Calculated properties

| Formula | Symmetry | System | Theory | Remark | Result |
|---|---|---|---|---|---|
| cubic Y2O3 | Ia-3 | Si on Y's site next to interstitial H, charge +1, spin 1/2, on the Y site with 6 O at a mean 2.28 Å, about C1 symmetry, nucleus: O with 1 H at 1.00 Å and 3 Y at 2.26 to 2.37 Å, 3.1 Å from the atom with the most spin | HSE06 | this charge is never the stable one | isotropic ¹⁷O hyperfine coupling a -66.0 MHz; axial ¹⁷O hyperfine coupling b (A∥ = a + 2b) -15.4 MHz; quadrupole coupling eQVzz/h of ¹⁷O -6.72 MHz; field-gradient asymmetry η 0.02; net spin on the atom (in its Voronoi cell) 0.088 electrons; net s spin on the atom (in its PAW sphere) 0.008 electrons |
| polar Pca2₁ ZrO2 with anion-site N at 3.12% and charge-compensating O vacancies at 1.56% of the O sites | - | biaxially strained (+2%) (111) film, Zr32O61N2 cell, single-domain polarization reversal passing through the tetragonal phase | LDA | not checked against measurements; probably an upper bound; the tetragonal structure is distorted | switching barrier 19.4 meV per formula unit |
| aqueous-phase ligand exchange [VO(H2O)5]²⁺ + HPO4²⁻ → [VO(HPO4)(H2O)4] + H2O | - | ligand, in any protonation state: phosphate | PBE0-D3(BJ)/SMD//B3LYP-D4 with no outer waters | the same calculation in ωB97M-V/SMD missed its lab check; the method's mean absolute error on like measurements is 10.0 log units | log10 of the binding constant at 25 °C 21.5 |
| β-Si3N4(0001) with 6.0 NH2 and 6.0 NH per nm² | - | etch step (*N)2(*NH)Ti(NH2) + HF(g) → (*N)2(*NH)TiF + NH3(g) (HF replacing NH2; Ti in place of the reacting Si atom), 1.50 nm² cell | rev-vdW-DF2//r2SCAN+rVV10 | r2SCAN+rVV10 missed its lab check on barriers; a higher saddle may lie on the way; the saddle covers only a later part of the step; the saddle covers only part of the step | reverse barrier (from the adsorbed products) 0.23 eV |
| hydroxylated monoclinic HfO2(-111), with 2.3 terminal OH, 2.3 bridging OH and 2.3 H2O per nm² | - | surface O atom (bonded to 2 H and Hf; donating an H bond to O; 0.2 Å below the adsorbate-free surface's top heavy atom) beside intact adsorbed HfCl4, coverage 0.76 per nm² | HSE06 ΔSCF on r2SCAN+rVV10 geometries | its lab check passed, but had no case like this; a bond of the surface opens | core-level O 1s binding energy (from the vacuum level of the adsorbate-free surface, calibrated to one measured line) 538.78 eV; core-level O 1s binding-energy shift (relative to the substrate's own line) 4.06 eV |
| amorphous InGaZnO4 slab bearing 6.9 OH per square nanometer of surface | - | band of the Si-H stretch of SiH3 bonded to O (the 3rd highest in wavenumber of 3 such; one mode per cell) at the reacting site after the step O-H* + SiH3(NiPr2) → O-SiH3* + HNiPr2, 1.2 nm² surface cell | PBEsol | not checked against measurements; one small patch, and a learned potential made the glass; the product may have lower forms; rough, from few k-points | infrared intensity (per cell, summed over both in-plane directions) 480 km/mol |
| CHOH adsorbed on the Ir(111) surface precovered with 2.9 × 10^14 CH2CHCH2/cm² | - | supercell area of 1.03 nm² | optB88-vdW//rev-vdW-DF2 | the same calculation in rev-vdW-DF2 missed its lab check on clean surfaces | formation energy (against CH4(g), H2O(g) and H2(g)) 1.23 eV; change in adsorption energy from the clean surface (positive if weaker) 0.31 eV |
| gas-phase abstraction channel Ir(EtCp)(CO)2 + OH → Ir(cyclo[C(CH2CH2)CHCHCHCH])(CO)2 + H2O | - | - | r2SCAN-D4//ωB97X-D3(BJ) | the same calculation in ωB97M-V missed its lab check on activation energies | activation enthalpy at 298 K (from separated reactants, doublet path) -34.5 kJ/mol |
| HBr on fluorinated h-La2O3(0001) (15.0 F/nm²) | - | molecular adsorption, coverage 0.83 nm⁻² | r2SCAN+rVV10 | one of several forms of this termination; the surface is metastable, as it has a lower form; at best metastable, as a reacted form is lower in r2SCAN+rVV10 | net Bader charge on the adsorbate 0.03 e; vacuum level shift on adsorption -0.09 eV |
| clean AlN(10-10) | - | ordered monolayer of the sulfonic acid C8H18O3S (R-SO3H → RSO3* + H*, R = octyl, H* on a surface anion) | rev-vdW-DF2 | this kind of calculation missed its lab check | packing density with the lowest energy per molecule (out of 2.59, 3.24 and 4.32) 3.24 molecules/nm² |
| dissociation of adsorbed Si2H6 into adsorbed SiH3SiH2 and adsorbed H on the Si-terminated (011) surface of PtSi (b < a < c setting) precovered with 5.1 F per nm² | - | supercell area of 1.58 nm² | optB88-vdW//rev-vdW-DF2 | the same calculation in rev-vdW-DF2 missed its lab check on clean surfaces' barriers; any barrier to entering the layer is left out | energy of the transition state relative to the gas-phase reactant -0.07 eV |
| Ga-O bond scission in Ga(OH)2(H2O)-OSi(OH)3 (Ga silicate cluster model) by H2O2 in water without O-O bond cleavage | - | 3 added explicit waters, c(etchant) = 1 mol/L, via initial addition of the new group to the metal | LC-ωPBE-D3(BJ)/SMD//B3LYP-D4 | this method missed its lab check; the metal has fewer neighbors than in many solids, so may react far more easily than its film; the metal may hold too few waters; ωB97M-V's barriers on metals are below measured ones; forms with a further bridge, which can be much lower, were left out | Gibbs energy barrier at 25 °C (largest rise from the reactants or any minimum reached first) 52.7 kJ/mol; log10 of the Eyring rate per bond in s⁻¹ (25 °C, 1 mol/L of etchant) 3.6 |
| (101)-oriented alpha-cristobalite SiO2 with 4.9 Q3 Si-OH surface sites per nm² | - | band of the skeletal bend at CH bonded to two C and Ru (2 modes per cell) at the reacting site after the step O-H* + RuCpEt(CO)2 → O-Ru(C5H5)(CO)2* + C2H6, 1.6 nm² surface cell | r2SCAN+rVV10 | the product may have lower forms | share of the named motion in the band 60 % |
| H-terminated Si(111) (initially one H per surface Si) with 0.9 H atoms per nm² replaced by Br | - | recoil ejection of SiBr from the surface, recoil: 18.78 eV to whole SiBr, direction: outward normal, Si-Si bonds to surface: 3, depth of group's Si below highest atom: 2.26 Å, cell: 1.15 nm², temperature: 0 K, one trajectory | r2SCAN molecular dynamics | - | force pulling the SiBr back (at 73.42 fs) 1.53 eV/Å; force pulling the SiBr back (at 87.69 fs) 0.89 eV/Å; force pulling the SiBr back (at 100.46 fs) 0.53 eV/Å |
| hafnium diboride | P6/mmm, #191 | diffusion of interstitial Ta | r2SCAN | not checked against measurements | energy of the true interstitial above the lowest form, where it takes a host atom's site 0.00 eV |
| gas-phase ligand exchange SiBr4 + Al(N(CH3)2)3 → SiBr3N(CH3)2 + Al(N(CH3)2)2Br | - | - | transition-state theory with Eckart tunneling on PBE0-D3(BJ)//ωB97X-D3(BJ) | not checked against measurements | log10 of the rate constant in cm³ molecule⁻¹ s⁻¹ (100 °C, high-pressure limit) -17.2; log10 of the rate constant in cm³ molecule⁻¹ s⁻¹ (200 °C, high-pressure limit) -16.9; log10 of the rate constant in cm³ molecule⁻¹ s⁻¹ (300 °C, high-pressure limit) -16.7; log10 of the rate constant in cm³ molecule⁻¹ s⁻¹ (400 °C, high-pressure limit) -16.5 |
| reaction Ru(acac)2(CO)2* → Ru(acac)(CO)2* + acac* on Al-terminated RuAl(100) precovered with 14.9 Al per nm² | - | 1.61 nm² cell, acac: acetylacetonate | r2SCAN+rVV10//rev-vdW-DF2 | the same calculation in rev-vdW-DF2 missed its lab check on clean surfaces' barriers; the layer is metastable; DFT didn't follow the whole path | energy of the transition state relative to the gas-phase reactant -1.30 eV |
| bixbyite indium sesquioxide | Ia-3, #206 | vacancy on the O sublattice neighboring a N-on-O substitution (VO–NO), M_tot = 1 μ_B at q = +2, M_tot = 0 μ_B at q = +1, metastable state at q = +2 | HISS | one charge is never the lowest (negative U) | mass-weighted displacement ΔQ between the charge states (+2/+1) 3.84 amu^½ Å; largest displacement of an atom between the charge states (+2/+1) 0.36 Å |
| Al+W co-substituted HfO2 with the tetragonal P42/nmc structure (cation-site fractions: 12.5% Al, 6.25% W) | - | fully relaxed, single Hf26Al4W2O64 SQS | r2SCAN+rVV10 | this method missed its lab check; the tetragonal cell is distorted, and is tetragonal only on average | mean static permittivity (at fixed strain) 29.8; lowest principal static permittivity (at fixed strain) 17.9; middle principal static permittivity (at fixed strain) 29.4; highest principal static permittivity (at fixed strain) 42.1 |
| atomic I adsorbed on Co/Si-terminated CoSi2(110) | - | - | r2SCAN+rVV10//rev-vdW-DF2 | the same calculation in rev-vdW-DF2 missed its lab check on binding energies | harmonic free energy of adsorption at 10 Pa (200 °C) -1.81 eV; harmonic free energy of adsorption at 10 Pa (300 °C) -1.61 eV; harmonic free energy of adsorption at 10 Pa (400 °C) -1.41 eV |
| unsupported 6-cation-layer Hf0.5Zr0.5O2 (100) slab cleaved from the antipolar Pbca phase | - | orientation given in the axes of a 10.0 × 5.2 × 5.1 Å cell, Hf planes alternating with Zr planes, 2 HF per surface, in-plane cell area 27 Å² | r2SCAN+rVV10 | not checked against measurements | surface energy (mean of both faces, relative to the crystal and free HF at 0 K) -0.8 J/m2; energy relative to the bulk monoclinic (P21/c) phase and free HF at 0 K -205.9 meV per cation; energy of the crystal that it was cut from relative to the bulk monoclinic (P21/c) phase 21.6 meV per cation |
| Si–O bond scission in Si(OH)2F-OSi(OH)3, a molecular model of SiO2, via acidic hydrolysis with H3O⁺ in water | - | 4 additional explicit H₂O, etchant at 1 mol L⁻¹, associative reaction path | ωB97M-V/SMD//B3LYP-D4 | this method missed its lab check; probably too high, as the hydronium must stay beside the bond | Gibbs energy barrier at 25 °C (largest rise from the reactants or any minimum reached first) 68.2 kJ/mol; log10 of the Eyring rate per bond in s⁻¹ (25 °C, 1 mol/L of etchant) 0.9; log10 of the second-order Eyring rate constant per bond in L mol⁻¹ s⁻¹ (25 °C, dilute limit) 0.9 |
| Si0.5Ge0.5(100)-(2×1), with one F on each dimer atom | - | etch step (*Si)SiF3 + F(g) → *Si• + SiF4(g) (F• breaking the last Si-Si back bond; once the site has reacted with 2 F2), at a site where one Si atom starts bonded to F at 1.56, F at 1.58, F at 1.59, Si at 2.34 Å, 1.22 nm² cell | HSE06-D3(BJ)//r2SCAN+rVV10 with a CCSD(T) cluster correction | not checked against measurements; its electronic state is in doubt; one random arrangement of the alloy | reaction energy (from the separated reactants to the adsorbed products, before desorption) -4.78 eV |
| a-InGaZnO (In:Ga:Zn = 1:4:1) | - | in the absence of defects | HSE06 on r2SCAN geometries | such values missed their lab check; a learned potential made the glass | mean size of the quadrupole coupling C_Q of ¹⁷O (mean over 8 quenched samples) 4.72 MHz; mean size of the quadrupole coupling C_Q of ¹⁷O (lowest of 8 quenched samples) 4.46 MHz; mean size of the quadrupole coupling C_Q of ¹⁷O (highest of 8 quenched samples) 5.05 MHz; scatter (1σ) of the mean size of the quadrupole coupling C_Q of ¹⁷O (over 8 quenched samples) 0.18 MHz; mean size of the quadrupole coupling C_Q of ⁶⁷Zn (mean over 8 quenched samples) 23.6 MHz; mean size of the quadrupole coupling C_Q of ⁶⁷Zn (lowest of 8 quenched samples) 18.7 MHz |
| fluorinated anatase TiO2(101), with 10.3 F per nm² | - | reaction Ti(NMe2)3* + F* + HNMe2(g) → Ti(NMe2)4* + HF(g) at a top Ti atom (originally bonded to 4 O and 2 F), 1.16 nm² cell | rev-vdW-DF2//r2SCAN+rVV10 | not checked against measurements; a state may be metastable | reaction energy of the ligand's uptake 1.95 eV |
| β-Ga2O3(010) with a hydroxyl coverage of 5.8 terminal plus 5.8 bridging OH per nm² | - | reaction O-H* + ZnEt2 → O-ZnEt* + C2H6 (first ligand exchange), cell area 1.37 nm² | r2SCAN+rVV10 | - | highest occupied level of the slab (after the step, with any gaseous product gone, relative to vacuum) -5.86 eV; lowest unoccupied level of the slab (after the step, with any gaseous product gone, relative to vacuum) -3.58 eV; change in the cell's outward dipole (after the step, with any gaseous product gone, from the surface before the step) -0.06 e Å |
| interstitial Ga in amorphous Y2O3 | - | mean of per-cell minimum-energy sites | DD-PBE0 on r2SCAN geometries | not checked against measurements; a learned potential made the glass | transition level above valence band (+1/0) 4.79 eV |
| wurtzite gallium(III) nitride | - | Si-on-Ga substitution neighboring an Al-on-Ga substitution (SiGa–AlGa), net charge +1 e | r2SCAN | such values missed their lab check, which had only other elements | initial-state Ga 2p binding-energy shift from the perfect crystal (mean over 2 atoms 2.7 Å from the defect's centre) 0.54 eV; initial-state Ga 2p binding-energy shift from the perfect crystal (mean over 2 atoms 2.8 Å from the defect's centre) 0.54 eV; initial-state Ga 2p binding-energy shift from the perfect crystal (one atom 3.5 Å from the defect's centre) 0.51 eV; initial-state Ga 2p binding-energy shift from the perfect crystal (mean over 2 atoms 4.2 Å from the defect's centre) 0.28 eV |
| Ti3SiC2 | P63/mmc | Be on Ti's site, the lowest of the inequivalent sites | r2SCAN | not checked against measurements | solution energy (against bulk Be and bulk Ti) 3.03 eV |
| H interstitial near the polar-face interfaces of SiO2 on 4H-SiC, model 3 | - | 4.7 Å into the 4H-SiC from interface 2, the C face, (000-1), of 4H-SiC against SiO2, bonded to 1 C at charge +1, bonded to 3 Si at charge -1 | HSE06 | one site in one model; this method missed its lab check | transition level above valence band of 4H-SiC (+1/-1) 1.84 eV; transition level below conduction band of 4H-SiC (+1/-1) 1.29 eV; transition level above valence band of amorphous SiO2 (+1/-1) 4.54 eV; transition level below conduction band of amorphous SiO2 (+1/-1) 2.93 eV |
| GaN (wurtzite), Li content 8.33% and P content 8.33% of cation sites | - | stress-free, one Ga40Li4P4N48 SQS, homogeneous ferroelectric reversal along the path through the layered-hexagonal nonpolar reference | r2SCAN+rVV10 | not checked against measurements | switching barrier 360.5 meV per formula unit; energy of the reversed state relative to the start, with the dopants left in place 8.9 meV per formula unit; spontaneous polarization (half the charge switched along c) 136.4 μC/cm² |
| germanium vacancy close to the interface between SiO2 and Si0.5Ge0.5(001) strained to the Si lattice constant | - | 4.9 angstroms inside the Si0.5Ge0.5 from interface 2, at a site with 2 Ge and 2 Si bonds | HSE06 | one site in one model; one charge is only metastable; not converged with the cell's size; this method missed its lab check | transition level above valence band of Si0.5Ge0.5 (+1/0) -0.24 eV; transition level below conduction band of Si0.5Ge0.5 (+1/0) 0.98 eV; transition level above valence band of amorphous SiO2 (+1/0) 4.45 eV; transition level below conduction band of amorphous SiO2 (+1/0) 3.02 eV |